clean GaAs (110), reaction AsH3(g) → AsH2* + H* (dissociative adsorption; AsH2 goes to the Ga atom and H to the Bi atom) at two bonded surface atoms (bare Ga and bare Bi), 1.35 nm² surface cell by transition-state theory on r2SCAN+rVV10 (remark: this method missed its lab check on barriers) → log10 of the gas-surface reaction rate in s⁻¹ per free site at a reactant gas pressure of 1 Torr and 400 °C -0.5, log10 of the gas-surface reaction rate in s⁻¹ per free site at a reactant gas pressure of 1 Torr and 550 °C 0.1, log10 of the gas-surface reaction rate in s⁻¹ per free site at a reactant gas pressure of 1 Torr and 700 °C 0.6, log10 k$_{ads}$→TS (k in s⁻¹) at 400 °C 5.5, log10 k$_{ads}$→TS (k in s⁻¹) at 550 °C 6.8, log10 k$_{ads}$→TS (k in s⁻¹) at 700 °C 7.8
the reaction Ir(EtCp)(chd)* + O* → Ir(cyclo[C(CH2CH2)CHCHCHCH])(chd)* + OH* on Ir(100), chd: 1,3-cyclohexadiene by rev-vdW-DF2 (remark: this method puts whole depositions too far uphill; an adsorbed state has a lower form, perhaps behind a barrier; an adsorbate's ring lies on the surface, and has nearly left its metal) → ΔE$_{rxn}$ (species adsorbed separately) -4.20 eV
silanol-terminated SiO$_2$(101) in the α-cristobalite structure, α$_{OH}$ = 4.9 OH/nm² (single silanols only), reaction O-Mn(C5H5)* + N2H4 → O-Mn(NHNH2)* + CpH (co-reactant's ligand exchange; following O-H* + MnCp2 → O-Mn(C5H5)* + CpH; the grafted Mn is bonded to one O and one OH of the surface), 1.63 nm² surface cell by rev-vdW-DF2//r2SCAN+rVV10 (remark: r2SCAN+rVV10 missed its lab check on barriers; the reference surface isn't in its lowest form) → E$_a$ from the adsorbed state 0.91 eV, transition-state energy relative to the separated reactants -0.03 eV
Ti$_2$AlN (P6$_3$/mmc, no. 194), Rh diffusing by the vacancy mechanism, substitutional on the Al site, paired with V_Al by RPBE on r2SCAN geometries (remark: the same calculation in r2SCAN missed its lab check; diffusion in real samples may be far faster) → Q with thermal equilibrium vacancies (relative to bulk Al) 3.76 eV
CH$_2$OH adsorbed on Mo(110) with an O precoverage of 8.0 nm⁻², surface cell area 1.12 nm² by RPBE//rev-vdW-DF2 (remark: the same calculation in rev-vdW-DF2 missed its lab check on clean surfaces) → formation energy taking CH$_4$(g), H$_2$O(g) and H$_2$(g) as reference states 1.74 eV, shift in adsorption energy vs. the clean surface (positive if weaker) 0.41 eV
[MoO(C$_2$H$_4$NO$_2$)(OH)$_2$(H$_2$O)] species in an aqueous medium, distorted octahedral, doublet, ligand bound by 1 amine N and 1 carboxyl O; ligand, in any protonation state: glycinate by ωB97M-V/SMD//B3LYP-D4 with no outer waters → E(HOMO) -8.921 eV, lowest virtual orbital energy ε$_L$ (possibly a diffuse state) -0.081 eV, gas-to-solution transfer energy (continuum solvent model) -184.8 kJ/mol, molecular dipole moment 14.51 D
fluorine-passivated Si$_{0.5}$Ge$_{0.5}$(100)-2×1 surface with a single F bonded to every dimer atom, etch step F2(g) → F (on a further Ge and a further Si) + F (on the site's neighbour Si), with the surface's Ge-Si parted (the first reaction of F2 near the Ge-Si back bond of (*Ge)(*Si)(*SiF)GeF), at a site with one Ge that starts bonded to F at 1.75, Si at 2.40, Si at 2.47 and Ge at 2.44 Å, 1.22 nm² cell by transition-state theory on rev-vdW-DF2//r2SCAN+rVV10 (remark: r2SCAN+rVV10 missed its lab check on barriers; another bond may react more easily; one random arrangement of the alloy; the saddle may be that of another motion) → log₁₀[r(1 Torr, 25 °C)/s⁻¹] for reaction from the gas phase (r per free site) 4.7, log₁₀[r(1 Torr, 250 °C)/s⁻¹] for reaction from the gas phase (r per free site) 4.3, log₁₀[r(1 Torr, 600 °C)/s⁻¹] for reaction from the gas phase (r per free site) 4.3
unpassivated InAs(110) surface, etch step *InCl2 + Cl2(g) → *InCl2-Cl + Cl (on 1 As) (Cl2 splitting its Cl-Cl bond; once the site has reacted with 2 Cl2), 1.57 nm² surface cell by RPBE//r2SCAN+rVV10 (remark: not checked against measurements) → ΔE$_{ads}$ before reaction (negative if bound) -0.14 eV, reaction energy of the same dissociation from separated reactants to the lowest-energy product found (bonding may differ from the equation) -1.68 eV